First-principles data

formula, case, functional, ⁶⁷Zn quadrupolar coupling constant C_Q [MHz], net spin within the atom's Voronoi cell [electrons]
OZn, "Cu-vacancy pair (Cu_Zn–Vac_Zn), charge -1, spin 1, about Cs symmetry, nucleus: Zn with 4 O at 1.96 to 2.01 Å, 3.28 Å from the atom with the most spin, mean of 2 alike", r2SCAN on HSE06 geometries, 6.02, 0.003